Relaxed structures from a DFT study of an O vacancy near the interface of SiO2 on the polar faces of Al0.25Ga0.75N

They can include metastable forms and reference structures, such as a clean host or a free molecule. Learned potentials proposed many of the starting structures, and made any amorphous part.

A periodic cell (Al20Ga59H6N75O72Si33), relaxed in r2SCAN:
265
Lattice="11.4786 0 0 -0.4415 11.4701 0 0.8757 -0.6175 24.9292" pbc="T T T"
N 2.303 8.836 0.44
N 8.5 7.174 0.477
N 4.623 11.068 0.579
N 9.406 4.155 0.683
N 6.244 4.895 0.742
N 3.298 5.717 0.72
N 0.164 6.445 0.705
N 5.427 7.933 0.68
N 1.037 3.394 0.846
N 10.758 9.566 0.838
N 7.785 10.327 0.837
N 1.883 0.418 0.855
N 10.375 1.133 0.927
N 7.227 1.904 0.863
N 4.137 2.696 0.948
Ga 8.035 5.408 1.249
Ga 10.296 7.713 1.228
Ga 4.097 9.302 1.209
Ga 6.792 0.084 1.347
Ga 3.745 0.849 1.31
Ga 11.157 4.699 1.339
Ga 1.924 7.033 1.267
Ga 7.225 8.514 1.298
Al 1.058 10.066 1.273
Ga 9.015 2.392 1.406
Ga 2.79 3.974 1.425
Al 5.024 6.176 1.373
Al 9.488 10.855 1.433
Al 0.597 1.655 1.455
Ga 5.913 3.171 1.497
N 8.04 5.451 3.24
N 10.279 7.723 3.209
N 4.112 9.228 3.216
N 1.107 9.985 3.194
N 6.778 0.088 3.299
N 3.73 0.855 3.283
N 0.631 1.644 3.319
N 8.979 2.405 3.349
N 11.175 4.691 3.285
N 5.012 6.22 3.276
N 1.978 7.015 3.255
N 7.165 8.485 3.251
N 9.449 10.795 3.307
N 5.914 3.207 3.41
N 2.812 3.998 3.359
Ga 1.954 0.328 3.877
Ga 10.329 1.123 3.93
Ga 4.126 2.654 3.945
Ga 1.036 3.436 3.947
Ga 9.396 4.211 3.924
Al 6.324 4.978 3.919
Al 3.267 5.75 3.907
Ga 0.169 6.483 3.874
Ga 8.52 7.224 3.891
Al 5.429 7.99 3.863
Al 2.387 8.763 3.88
Ga 10.788 9.503 3.861
Ga 7.666 10.274 3.914
Ga 4.577 11.021 3.917
Ga 7.214 1.873 3.967
N 1.944 0.339 5.824
N 6.331 4.974 5.817
N 3.238 5.757 5.811
N 8.53 7.248 5.847
N 5.42 8.028 5.778
N 2.411 8.74 5.809
N 10.782 9.513 5.811
N 10.325 1.111 5.866
N 7.196 1.837 5.904
N 4.119 2.648 5.886
N 1 3.444 5.879
N 9.448 4.214 5.872
N 0.192 6.452 5.851
N 7.628 10.309 5.874
N 4.604 11.007 5.886
Al 1.934 6.985 6.423
Al 6.77 0.086 6.487
Ga 3.705 0.839 6.482
Ga 0.623 1.621 6.474
Ga 8.986 2.397 6.457
Ga 5.903 3.186 6.488
Ga 2.787 3.96 6.457
Al 11.189 4.697 6.454
Ga 8.087 5.464 6.516
Ga 5.016 6.248 6.503
Ga 10.31 7.744 6.46
Ga 7.181 8.506 6.498
Al 4.146 9.255 6.455
Ga 1.063 10.03 6.459
Ga 9.438 10.779 6.451
N 11.191 4.667 8.34
N 1.938 6.962 8.327
N 6.765 0.102 8.386
N 3.678 0.881 8.44
N 0.658 1.573 8.419
N 8.983 2.382 8.377
N 5.872 3.223 8.443
N 2.817 3.917 8.393
N 10.286 7.77 8.41
N 4.184 9.228 8.373
N 1.076 10.091 8.427
N 9.446 10.763 8.39
N 8.045 5.443 8.47
N 5.067 6.244 8.501
N 7.139 8.479 8.466
Al 4.123 2.673 8.943
Ga 0.128 6.463 8.945
Ga 2.387 8.758 8.934
Ga 10.316 1.1 8.975
Ga 7.214 1.904 9.027
Ga 1.038 3.387 9.039
Ga 9.424 4.163 9.02
Ga 3.28 5.683 9.036
Ga 7.665 10.279 9.009
Ga 4.566 11.037 9.038
Al 1.963 0.364 9.059
Al 6.329 4.947 9.13
Ga 8.523 7.24 9.107
Ga 10.789 9.535 9.083
Al 5.428 8.005 9.157
N 4.093 2.723 10.78
N 10.306 1.115 10.881
N 9.441 4.097 10.933
N 0.163 6.486 10.87
N 2.368 8.684 10.874
N 7.698 10.285 10.931
N 1.996 0.382 11.011
N 7.26 1.907 10.979
N 0.998 3.301 10.986
N 3.21 5.715 11.026
N 8.544 7.241 11.05
N 4.534 11.013 11.036
N 6.329 4.923 11.087
N 10.837 9.575 11.086
Al 1.883 6.948 11.205
N 5.349 8.07 11.158
Ga 6.798 0.107 11.537
Ga 3.807 0.999 11.514
Ga 11.207 4.668 11.52
Ga 9.441 10.826 11.534
Al 0.554 1.531 11.57
Al 9.026 2.362 11.562
Ga 5.827 3.079 11.577
Ga 1.185 10.047 11.62
Ga 2.754 3.884 11.657
Ga 8.169 5.403 11.659
Ga 10.339 7.736 11.746
Ga 7.226 8.534 11.699
Al 3.946 9.323 11.677
Ga 4.989 6.198 11.8
O 5.077 1.973 13.03
O 11.706 0.928 13.182
H 2.796 3.762 13.175
O 2.596 9.743 13.154
O 6.943 -0.075 13.308
O 9.308 2.116 13.255
O 11.405 5.139 13.259
H 10.546 7.85 13.261
O 8.706 5.261 13.375
O 7.52 8.903 13.473
O 5.039 5.944 13.62
O 9.08 11.023 13.78
Si 10.292 1.065 13.971
Si 7.494 10.396 14.066
Si 10.097 5.235 14.182
O 3.362 7.672 14.492
Si 5.215 2.273 14.638
Si 2.992 9.225 14.706
O 6.402 3.403 14.761
Si 4.178 6.327 14.928
O 4.354 10.054 14.904
O 3.746 2.73 15.143
O 10.161 3.993 15.208
O 2.995 5.243 15.224
O 10.112 6.545 15.175
O 10.637 1.454 15.501
O 5.612 1.018 15.56
O 6.89 10.454 15.583
O 1.164 3.237 15.661
Si 2.694 3.759 15.806
O 7.762 5.581 15.884
Si 5.343 10.914 15.854
Si 11.08 2.954 16
O 1.959 9.313 15.953
Si 7.133 4.065 16.058
O 5.051 6.575 16.314
Si 8.954 6.658 16.28
O 8.633 8.252 16.522
O 8.15 3.006 16.734
O 11.001 9.458 16.724
O 5.93 4.265 17.134
Si 1.031 9.166 17.323
O 4.821 10.584 17.339
O 2.972 3.809 17.377
Si 9.505 9.341 17.368
O 10.646 3.082 17.567
O 8.696 10.737 17.603
Si 5.594 5.762 17.653
O 9.483 6.174 17.736
Si 9.09 2.972 18.066
O 1.471 10.415 18.311
O 6.929 6.276 18.476
Si 3.093 4.673 18.717
O 4.395 5.647 18.72
O 1.819 5.683 18.819
Si 5.365 -0.396 18.877
Si 8.499 0.038 18.913
O 8.923 1.584 18.852
Si 8.44 5.779 18.918
O 9.845 8.882 18.889
O 6.917 -0.048 19.066
O 4.511 0.978 19.084
O 8.59 4.165 19.06
Si 1.346 7.221 19.134
Si 1.689 -0.38 19.788
O 3.298 3.491 19.805
O 4.45 9.816 19.802
O 2.101 1.18 19.913
O 2.593 7.926 19.906
Si 3.563 1.908 20.047
O 11.581 6.968 20.201
Si 9.939 9.85 20.201
O 8.639 10.789 20.249
O 11.182 10.874 20.183
O 8.916 6.5 20.277
Si 3.271 9.162 20.707
O 2.152 10.321 20.885
Si 10.2 7.149 21.033
O 10.035 8.735 21.346
O 4.328 1.927 21.472
O 5.779 -0.237 22.071
O 3.641 8.633 22.204
O 10.12 6.469 22.541
Si 5.237 1.185 22.567
O 5.355 4.194 23.227
O 1.556 7.317 23.238
O 6.143 8.65 23.158
O 6.448 1.949 23.343
O 11.487 4.28 23.281
O 2.759 4.708 23.341
O 10.201 1.919 23.377
O 8.789 4.116 23.379
O 7.404 6.261 23.381
O 1.547 0.874 23.484
O 4.685 6.615 23.538
Si 2.714 8.375 23.534
Ga 6.019 10.395 23.511
O 8.21 -0.56 23.553
O 8.736 8.328 23.568
O 10.342 10.351 23.612
O 4.125 0.685 23.715
Ga 7.025 3.724 23.72
Ga 1.195 5.577 23.679
Si 8.968 6.741 23.659
O 2.038 9.865 23.663
Si 10.215 3.464 23.794
Si 4.209 5.081 23.846
Si 6.157 7.245 23.831
Ga 11.283 0.594 23.877
Si 2.725 -0.048 24.022
Si 8.868 9.858 23.993
H 1.942 2.767 24.749
H 11.578 9.039 24.746
H 8.069 1.258 24.766
H 5.102 2.119 24.864

A periodic cell (Al20Ga59H6N75O72Si33, charge +1, net moment 1 μB), relaxed in r2SCAN:
265
Lattice="11.4786 0 0 -0.4415 11.4701 0 0.8757 -0.6175 24.9292" pbc="T T T"
N 2.211 8.718 0.324
N 8.399 7.125 0.497
N 4.554 10.977 0.541
N 9.338 4.095 0.619
N 0.093 6.398 0.579
N 6.176 4.808 0.709
N 3.245 5.63 0.672
N 5.343 7.842 0.657
N 1.797 0.285 0.767
N 7.161 1.829 0.832
N 0.969 3.31 0.786
N 10.674 9.48 0.786
N 7.708 10.243 0.797
N 10.308 1.059 0.875
N 4.055 2.602 0.9
Ga 7.959 5.327 1.232
Ga 1.867 6.933 1.219
Ga 10.203 7.643 1.199
Ga 4.039 9.22 1.182
Al 0.972 9.959 1.221
Ga 6.723 0.014 1.319
Ga 3.66 0.755 1.252
Ga 11.087 4.618 1.287
Ga 7.133 8.454 1.31
Al 0.535 1.56 1.394
Ga 8.951 2.322 1.363
Ga 2.723 3.883 1.386
Al 4.963 6.087 1.357
Al 9.411 10.784 1.394
Ga 5.835 3.083 1.468
N 1.038 9.907 3.136
N 3.655 0.787 3.228
N 11.111 4.634 3.22
N 7.97 5.384 3.209
N 4.945 6.152 3.247
N 1.908 6.944 3.19
N 10.213 7.65 3.162
N 7.09 8.426 3.239
N 4.038 9.159 3.172
N 6.709 0.029 3.264
N 0.571 1.577 3.259
N 8.915 2.349 3.302
N 2.746 3.933 3.312
N 9.379 10.733 3.263
N 5.842 3.143 3.375
Ga 1.886 0.26 3.837
Ga 0.101 6.419 3.844
Al 5.357 7.923 3.846
Al 2.317 8.694 3.839
Ga 10.715 9.439 3.821
Ga 10.264 1.066 3.886
Ga 7.149 1.819 3.938
Ga 4.058 2.587 3.913
Ga 0.971 3.371 3.903
Ga 9.332 4.15 3.894
Al 6.257 4.909 3.902
Al 3.202 5.68 3.876
Ga 8.45 7.157 3.866
Ga 7.596 10.22 3.892
Ga 4.506 10.964 3.882
N 1.877 0.29 5.782
N 10.255 1.071 5.817
N 4.056 2.602 5.85
N 0.937 3.401 5.833
N 9.385 4.171 5.837
N 6.266 4.923 5.793
N 3.174 5.704 5.775
N 0.129 6.402 5.807
N 8.463 7.195 5.813
N 5.354 7.975 5.75
N 2.345 8.683 5.761
N 10.711 9.461 5.763
N 7.562 10.265 5.84
N 4.538 10.962 5.848
N 7.132 1.8 5.87
Ga 3.641 0.8 6.448
Ga 0.55 1.582 6.429
Ga 8.92 2.357 6.437
Ga 2.726 3.91 6.438
Al 11.125 4.651 6.428
Al 1.872 6.93 6.393
Ga 10.242 7.692 6.427
Al 4.082 9.207 6.418
Ga 0.994 9.975 6.408
Ga 9.372 10.741 6.41
Al 6.71 0.051 6.454
Ga 5.836 3.143 6.481
Ga 8.018 5.416 6.506
Ga 4.953 6.196 6.491
Ga 7.119 8.461 6.47
N 6.714 0.09 8.347
N 11.128 4.635 8.311
N 1.879 6.917 8.291
N 4.125 9.193 8.329
N 9.383 10.744 8.341
N 3.617 0.857 8.41
N 0.585 1.555 8.368
N 8.917 2.361 8.356
N 5.805 3.202 8.438
N 2.767 3.883 8.377
N 10.217 7.727 8.37
N 7.087 8.452 8.429
N 1.005 10.044 8.369
N 7.975 5.409 8.46
N 5.009 6.209 8.485
Ga 0.066 6.429 8.924
Ga 2.327 8.714 8.879
Al 1.88 0.33 8.957
Ga 10.247 1.077 8.951
Ga 7.149 1.895 9.033
Al 4.069 2.65 8.958
Ga 0.983 3.367 9.014
Ga 9.363 4.14 9.017
Ga 3.225 5.651 9.035
Ga 10.701 9.498 9.022
Ga 7.607 10.257 8.973
Ga 4.524 11.005 8.973
Ga 8.457 7.206 9.096
Al 5.381 7.975 9.127
Al 6.266 4.921 9.161
N 4.043 2.676 10.82
N 11.582 6.467 10.843
N 2.312 8.657 10.823
N 1.896 0.34 10.894
N 10.25 1.111 10.855
N 9.384 4.099 10.93
N 7.649 10.288 10.884
N 7.199 1.928 10.983
N 0.96 3.297 10.954
N 3.162 5.696 11.027
N 8.482 7.228 11.04
N 10.743 9.55 11.014
N 4.504 11.003 10.96
N 6.26 4.924 11.142
N 5.32 8.067 11.099
Al 1.824 6.921 11.189
Ga 3.685 0.908 11.324
Ga 1.085 10.008 11.414
Ga 6.755 0.113 11.488
Al 0.506 1.537 11.504
Ga 11.155 4.65 11.518
Ga 9.385 10.831 11.53
Al 8.979 2.364 11.565
Al 3.932 9.306 11.612
Ga 5.763 3.074 11.699
Ga 2.701 3.864 11.7
Ga 8.124 5.398 11.703
Ga 10.276 7.717 11.722
Ga 7.182 8.548 11.678
Ga 4.928 6.235 11.829
O 2.893 9.704 13.049
O 11.774 1.007 13.141
O 9.372 2.2 13.248
H 2.725 3.795 13.227
O 11.412 5.118 13.249
H 10.518 7.857 13.227
O 7 0.05 13.254
O 5.055 2.302 13.265
O 8.735 5.311 13.408
O 7.535 9.007 13.425
O 4.877 6.333 13.665
O 9.155 11.1 13.658
Si 10.375 1.151 13.941
Si 7.562 10.512 13.991
Si 10.132 5.257 14.213
Si 3.181 9.522 14.658
Si 5.236 2.531 14.865
O 6.44 3.645 14.939
O 4.585 10.266 14.853
O 3.314 7.962 15.017
Si 4.162 6.574 15.097
O 10.216 6.582 15.188
O 10.217 4.046 15.282
O 3.026 5.433 15.363
O 10.743 1.524 15.472
O 7.098 10.672 15.537
O 3.868 3.008 15.639
O 1.994 10.176 15.552
O 5.714 1.207 15.671
Si 5.988 -0.37 15.844
O 1.242 3.362 15.868
O 7.896 5.692 16.021
Si 11.145 3.006 16.071
Si 2.702 4.04 16.129
Si 7.218 4.207 16.232
O 5.183 6.697 16.403
Si 9.126 6.747 16.354
O 11.02 9.975 16.497
O 8.863 8.357 16.555
O 8.186 3.067 16.852
Si 1.128 9.791 16.891
Si 9.689 9.528 17.328
O 5.145 10.601 17.325
O 6.052 4.43 17.35
O 10.679 3.043 17.637
O 2.65 4.448 17.713
O 8.769 10.812 17.693
Si 5.731 5.959 17.766
O 9.643 6.264 17.819
O 1.562 10.775 18.143
Si 9.137 2.994 18.171
O 7.091 6.453 18.567
O 10.262 9.02 18.776
O 4.543 5.92 18.866
Si 5.17 10.921 18.897
O 8.928 1.626 19.003
Si 8.576 5.862 18.971
Si 8.662 0.035 19.064
O 8.695 4.246 19.13
Si 3.422 4.774 19.089
O 4.726 0.776 19.161
O 7.113 -0.231 19.318
O 4.063 3.371 19.525
Si 1.894 -0.188 19.685
O 4.623 9.584 19.681
O 2.296 1.379 19.81
Si 3.852 1.855 19.985
O 2.491 7.996 20.185
Si 10.276 9.848 20.177
O 2.513 5.37 20.331
O 8.953 10.758 20.313
O 11.471 10.929 20.257
O 9.046 6.554 20.358
O 11.735 6.513 20.692
Si 3.423 9.247 20.694
O 2.469 10.54 20.724
Si 1.835 6.715 20.883
Si 10.304 7.065 21.208
O 10.398 8.676 21.288
O 4.354 1.892 21.515
O 5.797 -0.315 22.015
O 3.791 8.77 22.221
Si 5.21 1.065 22.569
O 1.896 7.034 22.648
O 10.137 6.427 22.718
O 11.433 4.107 23.166
O 5.346 4.17 23.161
O 6.136 8.564 23.159
O 10.108 1.806 23.344
O 8.718 4.011 23.307
O 2.73 4.559 23.321
O 1.488 0.726 23.397
O 6.36 1.847 23.412
O 7.354 6.187 23.385
Si 2.816 8.29 23.43
O 4.594 6.56 23.48
O 8.685 8.283 23.468
O 1.908 9.665 23.545
Ga 5.973 10.307 23.484
O 7.709 10.862 23.535
O 4.071 0.464 23.648
Ga 1.139 5.352 23.635
O 10.283 10.262 23.59
Si 10.131 3.356 23.732
Ga 6.975 3.624 23.7
Si 8.886 6.711 23.708
Ga 11.223 0.508 23.824
Si 4.176 4.991 23.812
Si 6.095 7.157 23.814
Si 2.642 -0.226 23.93
Si 8.799 9.796 23.958
H 7.996 1.179 24.736
H 1.891 2.672 24.691
H 11.47 8.988 24.699
H 5.053 2.033 24.818

A periodic cell (Al20Ga59H6N75O72Si33, charge +2), relaxed in r2SCAN:
265
Lattice="11.4786 0 0 -0.4415 11.4701 0 0.8757 -0.6175 24.9292" pbc="T T T"
N 2.236 8.747 0.334
N 8.424 7.154 0.505
N 4.574 11.002 0.545
N 9.359 4.12 0.62
N 0.115 6.422 0.587
N 6.199 4.834 0.713
N 3.266 5.656 0.675
N 5.367 7.868 0.662
N 1.815 0.312 0.775
N 7.181 1.855 0.835
N 0.989 3.335 0.792
N 10.698 9.507 0.787
N 7.729 10.268 0.791
N 10.329 1.084 0.881
N 4.076 2.63 0.909
Ga 7.981 5.354 1.238
Ga 1.89 6.957 1.227
Ga 10.226 7.67 1.205
Ga 4.064 9.245 1.192
Al 0.992 9.986 1.234
Ga 6.745 0.04 1.323
Ga 3.681 0.783 1.261
Ga 11.105 4.641 1.296
Ga 7.155 8.481 1.315
Al 0.554 1.587 1.406
Ga 8.969 2.348 1.368
Ga 2.743 3.91 1.394
Al 4.985 6.112 1.363
Al 9.43 10.808 1.398
Ga 5.857 3.109 1.473
N 1.057 9.933 3.145
N 3.673 0.813 3.236
N 11.129 4.659 3.227
N 7.989 5.408 3.212
N 1.928 6.97 3.195
N 10.233 7.676 3.167
N 7.109 8.452 3.242
N 4.057 9.185 3.179
N 6.727 0.055 3.267
N 0.589 1.603 3.269
N 8.932 2.376 3.306
N 2.765 3.959 3.319
N 4.965 6.177 3.252
N 9.396 10.758 3.266
N 5.861 3.168 3.38
Ga 1.904 0.286 3.844
Ga 0.121 6.444 3.847
Al 5.376 7.947 3.849
Al 2.335 8.719 3.845
Ga 10.732 9.465 3.825
Ga 10.279 1.093 3.888
Ga 7.167 1.845 3.942
Ga 4.077 2.614 3.918
Ga 0.991 3.399 3.909
Ga 9.35 4.176 3.9
Al 6.276 4.934 3.907
Al 3.222 5.706 3.883
Ga 8.468 7.181 3.866
Ga 7.613 10.246 3.894
Ga 4.525 10.99 3.886
N 1.893 0.316 5.792
N 10.268 1.1 5.819
N 0.955 3.43 5.839
N 9.401 4.197 5.844
N 6.283 4.947 5.799
N 3.192 5.73 5.782
N 0.148 6.426 5.811
N 8.477 7.217 5.812
N 5.37 7.998 5.754
N 2.362 8.707 5.768
N 10.724 9.487 5.769
N 7.574 10.291 5.841
N 7.147 1.826 5.876
N 4.073 2.629 5.857
N 4.554 10.988 5.853
Ga 3.66 0.827 6.449
Ga 0.562 1.612 6.425
Ga 8.934 2.385 6.441
Ga 2.744 3.936 6.443
Al 11.141 4.676 6.432
Al 1.889 6.953 6.397
Ga 10.255 7.711 6.418
Al 4.1 9.23 6.417
Ga 1.01 9.998 6.405
Ga 9.382 10.77 6.402
Al 6.725 0.077 6.455
Ga 5.854 3.168 6.488
Ga 8.034 5.439 6.509
Ga 4.97 6.219 6.493
Ga 7.137 8.486 6.467
N 11.143 4.661 8.317
N 1.895 6.942 8.3
N 4.141 9.214 8.332
N 9.385 10.779 8.334
N 6.724 0.117 8.351
N 3.633 0.884 8.418
N 0.592 1.588 8.365
N 8.928 2.39 8.364
N 2.785 3.909 8.387
N 10.226 7.74 8.361
N 7.105 8.475 8.428
N 1.014 10.066 8.377
N 5.822 3.227 8.45
N 7.988 5.431 8.466
N 5.025 6.229 8.491
Al 1.888 0.364 8.928
Ga 10.258 1.108 8.946
Ga 0.081 6.455 8.923
Ga 2.348 8.736 8.875
Ga 7.164 1.92 9.041
Al 4.088 2.679 8.966
Ga 1 3.396 9.013
Ga 9.377 4.167 9.023
Ga 3.243 5.676 9.042
Ga 10.688 9.515 8.979
Ga 7.612 10.282 8.967
Ga 4.539 11.025 8.97
Ga 8.469 7.225 9.094
Al 5.402 7.994 9.12
Al 6.282 4.944 9.17
N 4.063 2.694 10.839
N 11.597 6.497 10.845
N 2.32 8.699 10.837
N 1.893 0.367 10.869
N 10.263 1.141 10.858
N 9.403 4.125 10.942
N 7.647 10.314 10.883
N 7.216 1.948 10.997
N 0.981 3.326 10.957
N 3.179 5.728 11.041
N 8.496 7.246 11.042
N 10.711 9.562 10.97
N 4.511 11.016 10.965
N 5.348 8.08 11.086
N 6.278 4.948 11.165
Al 1.838 6.953 11.198
Ga 3.685 0.917 11.274
Ga 1.033 10.031 11.262
Ga 6.758 0.136 11.497
Al 0.52 1.569 11.495
Ga 11.178 4.68 11.515
Ga 9.383 10.859 11.494
Al 8.994 2.392 11.572
Al 3.971 9.305 11.612
Ga 5.784 3.096 11.716
Ga 2.719 3.89 11.71
Ga 8.146 5.422 11.719
Ga 10.283 7.737 11.713
Ga 7.2 8.568 11.671
Ga 4.946 6.265 11.836
O 11.81 1.041 13.14
O 3.091 9.552 13.136
H 2.755 3.817 13.238
O 11.46 5.145 13.248
H 10.543 7.903 13.215
O 7.005 0.049 13.268
O 9.398 2.234 13.262
O 5.123 2.357 13.312
O 8.784 5.352 13.425
O 7.572 9.024 13.423
O 4.875 6.456 13.678
O 9.188 11.13 13.652
Si 10.407 1.18 13.93
Si 7.601 10.531 13.978
Si 10.187 5.283 14.215
Si 3.33 9.475 14.718
Si 5.319 2.569 14.903
O 6.507 3.695 14.992
O 4.616 10.35 15.004
Si 4.242 6.581 15.156
O 10.288 6.6 15.21
O 10.288 4.064 15.286
O 3.4 7.985 15.278
O 3.107 5.434 15.384
O 10.821 1.529 15.471
O 2.015 10.149 15.537
O 7.189 10.694 15.541
O 5.834 1.262 15.726
O 3.945 3.009 15.699
Si 6.11 -0.309 15.915
O 1.322 3.354 15.883
Si 11.216 3.024 16.067
O 7.992 5.682 16.076
Si 2.775 4.05 16.158
Si 7.306 4.201 16.289
O 5.309 6.647 16.421
Si 9.207 6.747 16.383
O 10.998 10.046 16.482
O 8.922 8.369 16.569
Si 1.037 10.349 16.73
O 8.281 3.05 16.885
O 6.168 4.412 17.437
Si 9.659 9.546 17.379
O 5.337 10.653 17.407
O 10.774 3.042 17.64
O 2.703 4.48 17.737
Si 5.832 5.949 17.81
O 8.756 10.822 17.757
O 9.738 6.314 17.855
O 1.58 10.832 18.121
Si 9.24 3.005 18.199
O 7.184 6.47 18.603
O 10.363 9.074 18.767
O 4.62 5.944 18.882
Si 8.67 5.883 19.002
Si 5.26 10.965 18.976
O 9.058 1.644 19.056
O 8.809 4.268 19.143
Si 3.49 4.806 19.108
Si 8.716 0.076 19.153
O 4.753 0.788 19.17
O 7.171 -0.125 19.465
O 4.139 3.399 19.522
Si 1.944 -0.125 19.734
O 4.697 9.608 19.711
O 2.348 1.428 19.792
Si 3.917 1.895 19.996
O 11.957 -0.492 20.233
O 2.548 8.013 20.19
Si 10.348 9.859 20.204
O 2.595 5.394 20.355
O 9.126 6.584 20.386
O 9.017 10.743 20.358
O 11.808 6.504 20.711
Si 3.489 9.255 20.711
O 2.522 10.549 20.684
Si 1.905 6.73 20.916
Si 10.389 7.068 21.243
O 10.519 8.683 21.288
O 4.384 1.918 21.527
O 5.8 -0.293 22.032
O 3.831 8.8 22.239
Si 5.235 1.094 22.595
O 1.945 7.066 22.658
O 10.198 6.45 22.752
O 11.461 4.117 23.164
O 5.37 4.194 23.164
O 6.176 8.587 23.16
O 10.126 1.828 23.343
O 8.744 4.039 23.303
O 2.757 4.59 23.315
O 1.507 0.742 23.385
O 6.39 1.875 23.419
O 7.39 6.216 23.389
O 8.732 8.309 23.448
O 4.624 6.587 23.483
Si 2.852 8.319 23.451
O 1.944 9.696 23.539
Ga 5.997 10.328 23.497
O 7.732 10.885 23.523
O 10.305 10.294 23.575
O 4.085 0.508 23.663
Si 10.152 3.377 23.735
Ga 7.001 3.657 23.709
Ga 1.16 5.359 23.654
Si 8.922 6.74 23.718
Ga 11.244 0.537 23.837
Si 4.202 5.019 23.816
Si 6.127 7.181 23.82
Si 2.662 -0.195 23.943
Si 8.823 9.822 23.953
H 8.017 1.207 24.739
H 1.912 2.696 24.697
H 11.496 9.015 24.7
H 5.07 2.065 24.827
